At the rev-vdW-DF2 on r²SCAN+rVV10 geometries level, the reaction Si-H + H2 → Si-H + H2 of one molecule with one Si-H bond in amorphous hydrogenated silicon carbonitride (a-SiCN:H) containing 39 at.% hydrogen (Si36N22C28H54 model) (for a representative 1.48 Å bond between the Si under attack (bound to 1 H, 1 N, 2 C) and the leaving-group H (bound to 1 Si)) (remark: barely checked against measurements; the glass is a bond-switching model; other bonds change too; probably about 0.2 eV too low, to judge by coupled cluster on molecules) shows a transition-state energy (relative to the free gas and the empty glass) of 2.51 eV and an activation barrier (from the molecule's lowest state beside the bond) of 2.67 eV.

According to r²SCAN + Landauer transport, the P-decorated Σ5 (310)[001] symmetric tilt grain boundary in bcc Mo (at interstitial sites, 3.19 atoms nm⁻² of solute) (remark: this method missed its lab check on pure metals' clean boundaries; the solute changed the boundary's structure; may not be converged) has a specific resistance added to the clean boundary's of 0.142 fΩ m², a specific resistance of 0.810 fΩ m², a mean electron reflection probability of 49.9 % and a Landauer conductance per area of 0.6152 ×10¹⁵ S/m².

According to HSE06 at r²SCAN's lattice, S on Si's site next to interstitial O in diamond cubic Si (Fd-3m) (charge 0, Cs symmetry, local vibrational mode: the 2nd highest of 2, mostly of atoms other than the defect's O and S) has a harmonic wavenumber (64-site cell, one k-point) of 542 cm-1.

According to r²SCAN+rVV10, the reaction Si-C + H2 → Si-H + H-C of one molecule with one Si-C bond in Si42C10O64 model of amorphous silicon oxycarbide containing 9 at.% carbon and no hydrogen (at one 1.98 Å bond picked for a low transition state and for a low product, with the attacked Si bonded to 3 O and 1 C, and the leaving C to 4 Si at angles of 108°, 108° and 120° to the bond, in the product) (remark: the glass is a bond-switching model) has a Bader charge of the attacked Si of 3.12 e, a Bader charge of the leaving C of -2.18 e, a Bader charge of the molecule's attacking H of -0.66 e and a Bader charge of the transferred H of 0.08 e.

At the harmonic transition-state theory on rev-vdW-DF2 level, the reaction SiCl3N(C(CH3)(NCH3))(CH3)* → SiCl2N(C(CH3)(NCH3))(CH3)* + Cl* on Ru/Si-terminated CsCl-type RuSi(110) (remark: this method missed its lab check on barriers) shows a log10 of the backward rate constant in s⁻¹ (300 °C, per site at unit coverages) of -5.2 and a log10 of the reaction probability per collision from the gas (300 °C) of -7.7.

At the r²SCAN + one-dimensional multiphonon theory with HSE06 coupling level, a N vacancy defect complexed with Ga-site In in wurtzite GaN (P63mc) (N↑ − N↓ equivalent to 0 μB at q = +1 and 1 μB at q = 0) (remark: one charge would lose its carrier to a band; other routes probably dominate; such values missed their lab check badly, and real capture can be far faster) shows a direct multiphonon capture cross-section at 300 K (electron capture at charge +1) of 1.2e-18 cm².

According to r2SCAN, an O atom (bonded to 3 In; to 4 In without the defect; 2.98 Å from the defect) at interstitial H (charge -1; as H on metal; nearest metals In at 1.8 Å, In at 2.6 Å, In at 2.7 Å, In at 3.0 Å and In at 3.1 Å) in amorphous indium-zinc oxide (5:1 In:Zn) (remark: not checked against measurements; a learned potential made the glass; usually not the lowest form at this charge; without the cell's charged background, about 0.2 eV higher per unit of positive charge; with the core hole its sign may differ) has an initial-state O 1s binding-energy shift (relative to its element's mean in the defect-free film) of -0.40 eV and an initial-state O 1s binding-energy shift (relative to the same atom without the defect) of 0.01 eV.

According to r²SCAN+rVV10 on rescaled rev-vdW-DF2 geometries, the Al-terminated NiAl(100) slab with Cl substituted at one Al site 2.9 Å below the surface (remark: the same calculation in rev-vdW-DF2 missed its lab check on pure metals; the clean slab may be magnetic; run without spin, though it may be magnetic) has a substitution energy (Cl taken from gaseous HCl minus ½ H2, Al returned to solid Al) of 4.61 eV.